{"formula": "Ga3Al3P4Sb2", "sg": "Cm", "case": "neutral Ga interstitial (Ga_i), relative to the pure elements, supercell of 36 atoms", "xc": "DFT-PBEsol", "formation energy [eV]": 2.4}
{"formula": "BaSrMgPd", "sg": "R3m", "case": "neutral H at an interstitial site (H_i), relative to the pure elements, supercell of 28 atoms", "xc": "DFT-PBEsol", "formation energy [eV]": -0.5}